According to r²SCAN, MnPdAs (Pm) has a volume of 15.8 Å³ per atom.
According to r²SCAN, Sr2TiSnO6 (Fm-3m) has a volume of 12.7 Å³ per atom.